DFT results

1. SnSr₃Cl₈ [I4/mmm, tetragonal]: r²SCAN heat of formation -2.41 eV/atom
2. LuAl31Sb16P16 [C2]: HSEsol heat of formation -0.46 eV/atom
3. ZrCa₃O₅ [I4/mcm, tetragonal]: r²SCAN+rVV10 heat of formation -3.14 eV/atom
4. LiNbO3-type SnZnO₃ [R3c, rhombohedral]: HSE06 heat of formation -1.59 eV/atom
5. MgCdSe2 [P-4m2]: r²SCAN heat of formation -1.11 eV/atom
6. Ca3Al2O6 [R-3]: r²SCAN+rVV10 heat of formation -3.26 eV/atom; vs measured: Ca3Al2O6 (Pa-3): formation enthalpy = -3556.4 kJ/mol, or -3.3509 eV/atom (298 K)
7. B2 HgMg: r²SCAN heat of formation -0.23 eV/atom; vs measured: formation enthalpy = -0.292 eV/atom (298 K, Knudsen effusion mass spectrometry)
8. Zn₃Rb₂SiAs₄ [Ibam, orthorhombic]: r²SCAN+rVV10 heat of formation -0.47 eV/atom
9. arsenopyrite-type RuSbTe: r²SCAN+rVV10 heat of formation -0.39 eV/atom
10. chalcopyrite MgSiP₂: r²SCAN+rVV10 heat of formation -0.52 eV/atom
11. hexagonal BiRb₃ [P6₃/mmc, hexagonal]: optB86b-vdW heat of formation -0.39 eV/atom
12. In₂Ni₂₁P₆ [Fm-3m, cubic]: r²SCAN heat of formation -0.41 eV/atom
13. Ca₃GeBr₂ [Immm, orthorhombic]: HSE06 heat of formation -1.40 eV/atom
14. BiYCaSe₄ [Pnma, orthorhombic]: HSE06 heat of formation -1.51 eV/atom
15. PtErSi [Pnma, orthorhombic]: r²SCAN heat of formation -1.31 eV/atom
16. Ta2NbC2 [R-3m]: PBEsol heat of formation -0.67 eV/atom
17. InTe₂ [Cmcm, orthorhombic]: r²SCAN+rVV10 heat of formation -0.29 eV/atom
18. Mo₇Ca₈Ba₈TeF₅₆ [P1, triclinic]: r²SCAN+U heat of formation -3.59 eV/atom
19. Hf5Sn2N3 [R-3m]: r²SCAN heat of formation -1.25 eV/atom
20. GaSrGeH [P3m1, trigonal]: r²SCAN heat of formation -0.59 eV/atom
21. alpha-ZnP₂O₆: r²SCAN heat of formation -2.22 eV/atom; vs measured: ZnP2O6 (phase not stated): formation enthalpy = -2.399 eV/atom (single crystal, 298.15 K)
22. ErCs₃Te₃ [C2/m, monoclinic]: r²SCAN heat of formation -1.45 eV/atom
23. AlCdCuTe₃ [Cm, monoclinic]: HSE06+D3 heat of formation -0.41 eV/atom
24. Zn₁₆CdHg₇Mg₈S₃₂ [P-42m, tetragonal]: r²SCANh heat of formation -1.00 eV/atom